## CuIrC₄ [No. 65]
HISS results
density of states N(E) averaged over approximately E_F ± 0.2 eV: 0.221 states/eV per atom

## CuZn₂Au₉ [No. 65]
r2SCAN results
formation energy: -0.10 eV atom⁻¹